{"formula": "AlInS₃", "sg": "#160", "case": "+0.75% biaxial strain in the (0001) plane", "xc": "r2SCAN+D3(BJ)", "energy relative to the unstrained cell [meV/atom]": 1.078, "mean in-plane stress, positive in tension [GPa]": 1.090}
{"formula": "anatase (TiO₂)", "case": "+1.6% biaxial strain in the (001) plane", "xc": "GFN1-xTB (tight binding)", "energy relative to the unstrained cell [meV/atom]": 3.360, "mean in-plane stress, positive in tension [GPa]": 3.295}
{"formula": "ordered Mg₀.₂₅Zn₀.₇₅O", "sg": "#156", "case": "+2.25% uniaxial strain along [0001], other dimensions held", "xc": "CHGNet 0.3.0 (machine-learned potential)", "energy relative to the unstrained cell [meV/atom]": 3.129, "uniaxial stress, positive in tension [GPa]": 3.661}
{"formula": "Rb2HfIBr5", "sg": "I4mm", "case": "+2.25% shear strain between [110] and [001]", "xc": "PET-OMat-S (machine-learned potential)", "remark": "doubtful: this method may have relaxed the cell to another structure than the given one", "energy relative to the unstrained cell [meV/atom]": -2.106, "shear stress [GPa]": 0.057}
{"formula": "chalcopyrite AlAgTe₂", "case": "-0.8% biaxial strain in the (110) plane", "xc": "MACE-MPA-0+D3(BJ) (machine-learned potential)", "energy relative to the unstrained cell [meV/atom]": 0.805, "mean in-plane stress, positive in tension [GPa]": -0.535}
{"formula": "wurtzite CdSe", "case": "+0.5% biaxial strain in the (10-10) plane", "xc": "bond-order (force field)", "energy relative to the unstrained cell [meV/atom]": 0.370, "mean in-plane stress, positive in tension [GPa]": 0.412}
{"formula": "AlGa₂Ir₃", "sg": "#123", "case": "-0.75% biaxial strain in the (001) plane", "xc": "TM", "energy relative to the unstrained cell [meV/atom]": 1.048, "mean in-plane stress, positive in tension [GPa]": -1.167}
{"formula": "K₄SiGeP₄", "sg": "#23", "case": "+1% uniaxial strain along [001]", "xc": "r2SCAN", "energy relative to the unstrained cell [meV/atom]": 0.357, "uniaxial stress, positive in tension [GPa]": 0.409}
{"formula": "ordered Mg₀.₅Zn₀.₅O", "sg": "#156", "case": "+1% biaxial strain in the (0001) plane", "xc": "PET-OMat-S (machine-learned potential)", "energy relative to the unstrained cell [meV/atom]": 1.502, "mean in-plane stress, positive in tension [GPa]": 1.925}
{"formula": "SnSrO₃", "sg": "#63", "case": "+0.8% uniaxial strain along [100]", "xc": "PBEsol", "energy relative to the unstrained cell [meV/atom]": 0.755, "uniaxial stress, positive in tension [GPa]": 2.292}
{"formula": "Ag₂BaSiSe₄", "sg": "#121", "case": "+1% biaxial strain in the (001) plane", "xc": "PET-OMAD-S (machine-learned potential)", "energy relative to the unstrained cell [meV/atom]": 1.182, "mean in-plane stress, positive in tension [GPa]": 0.756}
{"formula": "Zn₃S₂Te", "sg": "#119", "case": "-1% uniaxial strain along [001]", "xc": "PBEsol", "energy relative to the unstrained cell [meV/atom]": 0.359, "uniaxial stress, positive in tension [GPa]": -0.479}
{"formula": "rutile GeO₂", "sg": "#136", "case": "-1% uniaxial strain along [001]", "xc": "SG4", "energy relative to the unstrained cell [meV/atom]": 1.287, "uniaxial stress, positive in tension [GPa]": -4.286}
{"formula": "LiF", "sg": "Fm-3m", "case": "-1.6% biaxial strain in the (110) plane", "xc": "PBEsol", "energy relative to the unstrained cell [meV/atom]": 2.916, "mean in-plane stress, positive in tension [GPa]": -2.872}
{"formula": "PbSi₂CGe₂", "sg": "#156", "case": "+3% biaxial strain in the (11-20) plane", "xc": "HISS", "energy relative to the unstrained cell [meV/atom]": 23.64, "mean in-plane stress, positive in tension [GPa]": 6.054}
{"formula": "Rb2Ag2SeTe", "sg": "P-6m2", "case": "-3% biaxial strain in the (10-10) plane", "xc": "r2SCAN", "energy relative to the unstrained cell [meV/atom]": 9.461, "mean in-plane stress, positive in tension [GPa]": -1.643}